formula	symmetry	functional	result
U₂Ru₃Si₅	No. 15	r2SCAN	number of 6d electrons per uranium atom in filled states 2.9; EF-referenced center of mass of the occupied U 6d partial DOS -3.31 eV; number of 5f electrons per uranium atom in filled states 2.9; EF-referenced center of mass of the occupied U 5f partial DOS -0.72 eV; number of 4d electrons per ruthenium atom in filled states 7.4; EF-referenced center of mass of the occupied Ru 4d partial DOS -2.88 eV
LaSn₂Se₄	No. 63	r2SCAN+rVV10	number of 4p electrons per selenium atom in filled states 4.5; EF-referenced center of mass of the occupied Se 4p partial DOS -2.88 eV
CsGa₂H₃P₂O₁₀	No. 14	r2SCAN	number of 1s electrons per hydrogen atom in filled states 0.3; centroid of the occupied H 1s PDOS (E_VBM = 0) -6.29 eV; number of 3p electrons per phosphorus atom in filled states 1.1; centroid of the occupied P 3p PDOS (E_VBM = 0) -4.91 eV; number of 2p electrons per oxygen atom in filled states 5.0; centroid of the occupied O 2p PDOS (E_VBM = 0) -2.66 eV
CeU₂O₆	No. 71	r2SCAN+U	number of 5d electrons per cerium atom in filled states 1.3; EF-referenced center of mass of the occupied Ce 5d partial DOS -4.92 eV; number of 4f electrons per cerium atom in filled states 0.9; EF-referenced center of mass of the occupied Ce 4f partial DOS -1.97 eV; number of 6d electrons per uranium atom in filled states 1.4; EF-referenced center of mass of the occupied U 6d partial DOS -5.16 eV
MnRuSn₄	No. 140	r2SCAN	number of 5p electrons per tin atom in filled states 2.6; EF-referenced center of mass of the occupied Sn 5p partial DOS -3.88 eV
Rb₂BaSrCl₆	No. 14	r2SCAN+rVV10	number of 4p electrons per rubidium atom in filled states 6.0; centroid of the occupied Rb 4p PDOS (E_VBM = 0) -8.13 eV; number of 5p electrons per barium atom in filled states 6.0; centroid of the occupied Ba 5p PDOS (E_VBM = 0) -9.98 eV; number of 3p electrons per chlorine atom in filled states 5.8; centroid of the occupied Cl 3p PDOS (E_VBM = 0) -0.56 eV
Cs5Am2S4ICl8	Immm	r2SCAN+rVV10	number of 5p electrons per cesium atom in filled states 6.0; centroid of the occupied Cs 5p PDOS (E_VBM = 0) -7.00 eV; number of 6d electrons per americium atom in filled states 2.1; number of 5f electrons per americium atom in filled states 6.3; centroid of the occupied Am 5f PDOS (E_VBM = 0) -0.78 eV; number of 3p electrons per sulfur atom in filled states 4.2
NaLiNi(PO₄)F	No. 14	r2SCAN+U	number of 2p electrons per fluorine atom in filled states 5.8; centroid of the occupied F 2p PDOS (E_VBM = 0) -3.67 eV
La₃CuGe₂	No. 62	r2SCAN	number of 4s electrons per germanium atom in filled states 1.4; EF-referenced center of mass of the occupied Ge 4s partial DOS -8.10 eV; number of 4p electrons per germanium atom in filled states 3.1; EF-referenced center of mass of the occupied Ge 4p partial DOS -1.80 eV
YbFeTeO6	P-31c	r2SCAN+U	number of 5s electrons per tellurium atom in filled states 0.7; centroid of the occupied Te 5s PDOS (E_VBM = 0) -9.60 eV; number of 5p electrons per tellurium atom in filled states 1.2; centroid of the occupied Te 5p PDOS (E_VBM = 0) -5.63 eV; number of 2p electrons per oxygen atom in filled states 5.0; centroid of the occupied O 2p PDOS (E_VBM = 0) -2.80 eV
Y₃PO₃	No. 12	r2SCAN	number of 4d electrons per yttrium atom in filled states 1.4; centroid of the occupied Y 4d PDOS (E_VBM = 0) -4.42 eV; number of 3p electrons per phosphorus atom in filled states 4.2; centroid of the occupied P 3p PDOS (E_VBM = 0) -1.89 eV; number of 2p electrons per oxygen atom in filled states 4.9; centroid of the occupied O 2p PDOS (E_VBM = 0) -4.72 eV
CaLa₇Mn₈O₂₄	No. 6	r2SCAN+U	number of 2p electrons per oxygen atom in filled states 4.9; EF-referenced center of mass of the occupied O 2p partial DOS -4.08 eV
PaCu₂Sn	No. 194	r2SCAN	number of 6d electrons per protactinium atom in filled states 3.4; EF-referenced center of mass of the occupied Pa 6d partial DOS -3.03 eV; number of 5f electrons per protactinium atom in filled states 1.7; EF-referenced center of mass of the occupied Pa 5f partial DOS -1.02 eV; number of 3d electrons per copper atom in filled states 9.6; EF-referenced center of mass of the occupied Cu 3d partial DOS -3.74 eV
LaBi3Ti3O12	Pc	r2SCAN	number of 5d electrons per lanthanum atom in filled states 1.1; centroid of the occupied La 5d PDOS (E_VBM = 0) -2.77 eV; number of 4f electrons per lanthanum atom in filled states 0.2; centroid of the occupied La 4f PDOS (E_VBM = 0) -1.72 eV; number of 6s electrons per bismuth atom in filled states 1.8; centroid of the occupied Bi 6s PDOS (E_VBM = 0) -8.06 eV
Sc2NbCo5B2	P4/mbm	r2SCAN	number of 3d electrons per scandium atom in filled states 1.9; EF-referenced center of mass of the occupied Sc 3d partial DOS -2.42 eV; number of 4d electrons per niobium atom in filled states 4.3; EF-referenced center of mass of the occupied Nb 4d partial DOS -2.83 eV; number of 3d electrons per cobalt atom in filled states 7.8; EF-referenced center of mass of the occupied Co 3d partial DOS -2.19 eV
MnPt₆In	No. 123	r2SCAN	number of 3d electrons per manganese atom in filled states 5.5; EF-referenced center of mass of the occupied Mn 3d partial DOS -2.86 eV; number of 5d electrons per platinum atom in filled states 9.0; EF-referenced center of mass of the occupied Pt 5d partial DOS -3.32 eV; number of 5s electrons per indium atom in filled states 1.2; EF-referenced center of mass of the occupied In 5s partial DOS -6.62 eV
C₁₄H₁₆N₂O₂	No. 4	r2SCAN+rVV10	number of 2p electrons per carbon atom in filled states 2.7; centroid of the occupied C 2p PDOS (E_VBM = 0) -5.47 eV; number of 1s electrons per hydrogen atom in filled states 0.7; centroid of the occupied H 1s PDOS (E_VBM = 0) -5.70 eV; number of 2p electrons per oxygen atom in filled states 4.3; centroid of the occupied O 2p PDOS (E_VBM = 0) -4.69 eV
Ba₂V(BO₃)₂	No. 12	r2SCAN+U	number of 5p electrons per barium atom in filled states 5.9; centroid of the occupied Ba 5p PDOS (E_VBM = 0) -13.09 eV; number of 3d electrons per vanadium atom in filled states 3.5; centroid of the occupied V 3d PDOS (E_VBM = 0) -0.95 eV; number of 2p electrons per boron atom in filled states 1.0; centroid of the occupied B 2p PDOS (E_VBM = 0) -6.65 eV
TiV₂P	No. 63	r2SCAN	number of 3d electrons per titanium atom in filled states 3.0; EF-referenced center of mass of the occupied Ti 3d partial DOS -1.60 eV; number of 3d electrons per vanadium atom in filled states 4.0; EF-referenced center of mass of the occupied V 3d partial DOS -1.66 eV; number of 3p electrons per phosphorus atom in filled states 3.8; EF-referenced center of mass of the occupied P 3p partial DOS -4.83 eV
Zr₄RhCu	No. 97	r2SCAN	number of 4d electrons per zirconium atom in filled states 3.1; EF-referenced center of mass of the occupied Zr 4d partial DOS -1.52 eV; number of 4d electrons per rhodium atom in filled states 8.3; EF-referenced center of mass of the occupied Rh 4d partial DOS -3.13 eV; number of 3d electrons per copper atom in filled states 9.6; EF-referenced center of mass of the occupied Cu 3d partial DOS -3.70 eV
V₁₂AlSn₃	No. 47	r2SCAN	number of 3d electrons per vanadium atom in filled states 4.0; EF-referenced center of mass of the occupied V 3d partial DOS -1.49 eV; number of 3p electrons per aluminum atom in filled states 2.7; EF-referenced center of mass of the occupied Al 3p partial DOS -2.54 eV; number of 5s electrons per tin atom in filled states 1.3; EF-referenced center of mass of the occupied Sn 5s partial DOS -8.60 eV
Ba₃In₂PaO₉	No. 164	r2SCAN	number of 5p electrons per barium atom in filled states 5.9; EF-referenced center of mass of the occupied Ba 5p partial DOS -10.95 eV; number of 5s electrons per indium atom in filled states 0.5; EF-referenced center of mass of the occupied In 5s partial DOS -4.88 eV; number of 5p electrons per indium atom in filled states 0.7; EF-referenced center of mass of the occupied In 5p partial DOS -2.98 eV
GdSi₂	No. 191	r2SCAN	number of 5d electrons per gadolinium atom in filled states 2.4; EF-referenced center of mass of the occupied Gd 5d partial DOS -2.97 eV; number of 4f electrons per gadolinium atom in filled states 7.1; EF-referenced center of mass of the occupied Gd 4f partial DOS -5.31 eV; number of 3p electrons per silicon atom in filled states 2.8; EF-referenced center of mass of the occupied Si 3p partial DOS -4.34 eV
Mg₈CuAg₂	No. 12	r2SCAN	number of 3d electrons per copper atom in filled states 9.9; EF-referenced center of mass of the occupied Cu 3d partial DOS -3.21 eV; number of 4d electrons per silver atom in filled states 9.9; EF-referenced center of mass of the occupied Ag 4d partial DOS -5.48 eV